Within r2SCAN, the lithium cadmium iridium oxide Li3Cd2IrO6 (space group C2/m) is found to have a V_zz at the Cd nucleus of 5.46 ×10²¹ V/m² and an electric field gradient asymmetry η at the cadmium nucleus of 0.21.
La4AsP2S (space group Imma) was studied in r²SCAN+rVV10, where its V_zz at the As nucleus equals 0.98 ×10²¹ V/m², its electric field gradient asymmetry η at the arsenic nucleus equals 0.70, its magnitude of the As quadrupole coupling constant equals 7.36 MHz, its highest-frequency As NQR line equals 3.97 MHz, its V_zz at the S nucleus equals 0.56 ×10²¹ V/m² and its electric field gradient asymmetry η at the sulfur nucleus equals 0.77.
the hafnium titanium silicide HfTiSi (space group P-62m) was studied in r2SCAN, where its V_zz at the Hf nucleus equals -6.32 ×10²¹ V/m², its electric field gradient asymmetry η at the hafnium nucleus equals 0.84, its magnitude of the Hf quadrupole coupling constant equals 515 MHz, its highest-frequency Hf NQR line equals 102 MHz, its V_zz at the Ti nucleus equals 2.13 ×10²¹ V/m² and its electric field gradient asymmetry η at the titanium nucleus equals 0.86.
Within r²SCAN+rVV10, ScCsGeS3 (space group P21/m) is found to have a V_zz at the Cs nucleus of -10.9 ×10²¹ V/m², an electric field gradient asymmetry η at the cesium nucleus of 0.55, a magnitude of the Cs quadrupole coupling constant of 0.902 MHz, a highest-frequency Cs NQR line of 0.187 MHz, a V_zz at the Sc nucleus of 0.34 ×10²¹ V/m² and an electric field gradient asymmetry η at the scandium nucleus of 0.60.
Within r²SCAN+rVV10, CeSI (space group Pbca) is found to have a V_zz at the S nucleus of -1.16 ×10²¹ V/m², an electric field gradient asymmetry η at the sulfur nucleus of 0.98, a magnitude of the S quadrupole coupling constant of 1.95 MHz, a highest-frequency S NQR line of 1.12 MHz, a V_zz at the I nucleus of -14.3 ×10²¹ V/m² and an electric field gradient asymmetry η at the iodine nucleus of 0.84.
BaSrPd4Sn2 intermetallic (space group P-6m2) was studied in r2SCAN, where its V_zz at the Ba nucleus equals -15.5 ×10²¹ V/m², its electric field gradient asymmetry η at the barium nucleus equals 0.00, its magnitude of the Ba quadrupole coupling constant equals 88.2 MHz, its highest-frequency Ba NQR line equals 44.1 MHz, its V_zz at the Sr nucleus equals -6.85 ×10²¹ V/m² and its electric field gradient asymmetry η at the strontium nucleus equals 0.00.
Within r²SCAN+rVV10, Rb2PoBr2Cl4 (space group I4/m) is found to have a V_zz at the Rb nucleus of -1.25 ×10²¹ V/m², an electric field gradient asymmetry η at the rubidium nucleus of 0.00, a magnitude of the Rb quadrupole coupling constant of 4.04 MHz, a highest-frequency Rb NQR line of 2.02 MHz, a V_zz at the Po nucleus of -16.5 ×10²¹ V/m² and an electric field gradient asymmetry η at the polonium nucleus of 0.00.
Within r2SCAN, AlCs3Ge2O7 (space group C2/c) is found to have a V_zz at the Al nucleus of 0.146 ×10²¹ V/m², an electric field gradient asymmetry η at the aluminum nucleus of 0.20, a magnitude of the Al quadrupole coupling constant of 0.518 MHz, a highest-frequency Al NQR line of 0.154 MHz, a V_zz at the Ge nucleus of -9.03 ×10²¹ V/m² and an electric field gradient asymmetry η at the germanium nucleus of 0.54.
Within r2SCAN, Y3NiGa3Sn2 intermetallic (space group P-62m) is found to have a V_zz at the Y nucleus of -0.93 ×10²¹ V/m², an electric field gradient asymmetry η at the yttrium nucleus of 0.78, a V_zz at the Ni nucleus of 0.47 ×10²¹ V/m², an electric field gradient asymmetry η at the nickel nucleus of 0.00, a magnitude of the Ni quadrupole coupling constant of 1.83 MHz and a highest-frequency Ni NQR line of 0.914 MHz.
MgAgGa2 (space group P4/mmm) was studied in r2SCAN, where its V_zz at the Ga nucleus equals 2.42 ×10²¹ V/m², its electric field gradient asymmetry η at the gallium nucleus equals 0.23, its magnitude of the Ga quadrupole coupling constant equals 9.99 MHz and its highest-frequency Ga NQR line equals 5.04 MHz.
C15H16O2S (space group P-1) was studied in r²SCAN+rVV10, where its V_zz at the S nucleus equals 16.3 ×10²¹ V/m², its electric field gradient asymmetry η at the sulfur nucleus equals 0.46, its magnitude of the S quadrupole coupling constant equals 27.4 MHz and its highest-frequency S NQR line equals 14.2 MHz.
the calcium magnesium tin selenide CaMgSn2Se4 (space group P2/m) was studied in r²SCAN+rVV10, where its V_zz at the Ca nucleus equals 0.50 ×10²¹ V/m², its electric field gradient asymmetry η at the calcium nucleus equals 0.67, its magnitude of the Ca quadrupole coupling constant equals 0.498 MHz, its highest-frequency Ca NQR line equals 0.102 MHz, its V_zz at the Mg nucleus equals 0.106 ×10²¹ V/m² and its electric field gradient asymmetry η at the magnesium nucleus equals 0.87.